First-principles data

| Compound | Symmetry | System | Theory | Remark | Result |
|---|---|---|---|---|---|
| iridium silver bismuth oxide IrAgBi2O8 | P2/m | - | r2SCAN+rVV10 | - | density of states within about 0.4 eV of the Fermi level 0.432 states/eV per atom |
| CaCo2Si2N | I4/mmm | (100) face, t_film = 3.7 Å | PBEsol+DMFT | - | calculated band gap 0.00 eV |
| RuIn2 | P4/mmm | neutral In-on-Ru antisite, 24-atom cell | TPSS | - | density of states within about 0.4 eV of the Fermi level 0.449 states/eV per atom |
| Ti10ON | P-1 | - | HSE12 | doubtful: it includes the strain energy of another functional's geometry | energy of mixing from Ti5O and Ti5N in the C2/c structure -3.811 meV/atom |
| Sr-Ca-Ag compound Sr2CaAg3 | P-3m1 | - | r2SCAN+SOC | doubtful: it includes the strain energy of another functional's geometry | formation energy -0.24 eV/atom |
| Ba4CuAu2Zn | Cm | - | DFT-PBEsol | - | density of states within about 0.4 eV of the Fermi level 0.751 states/eV per atom; energy of mixing from Ba4Au3Zn and Ba4Cu3Zn in the Pmm2 structure 0.052 meV/atom |
| TiNbCAs | P6_3mc | - | DFT-PBEsol | - | density of states within about 0.4 eV of the Fermi level 0.323 states/eV per atom |
| zirconium rhodium arsenide ZrRhAs | F-43m | (110) face, t_film = 4.3 Å | WC | doubtful: it includes the strain energy of another functional's geometry | surface energy 1.84 J/m2 |